DFT results

We ran hybrid DFT (HSE06) on Si on Al's site next to Zn on Al's site in alpha-Al2O3 [R-3c] (charge -1, spin 1/2, about C1 symmetry, nucleus: O with 3 Al at 1.80 to 1.92 Å, 2.32 Å from the atom with the most spin) (remark: this charge is never the stable one) and found that its oxygen-17 hyperfine interaction tensor eigenvalue closest to zero is -83.8 MHz, its ¹⁷O principal hyperfine coupling constant (middle by magnitude) is -84.0 MHz, its largest-magnitude principal value of the ¹⁷O hyperfine tensor is -117 MHz and its core correction A1c to the ¹⁷O Fermi-contact hyperfine coupling is 7.57 MHz.